Computed values

In experiments on ZnO (F-43m), the band gap is 3.27 eV (zinc blende). When ZnO (zinc oxide) (F-43m) is calculated with GW (G0W0@PBE), the calculated smallest direct gap is 1.498 eV.